formula & symmetry & system & theory & density of states N(E) averaged over approximately E_F ± 0.2 eV [states/eV per atom] & spin polarization near the Fermi level [%] & maximum site-projected spin moment [μB] \\
\hline
CrPt₄Ni₃ & I4/mmm, tetragonal & -3.6% uniaxial strain along [001] & DFT-HSE06 & 0.357 & -46.94 & 3.027 \\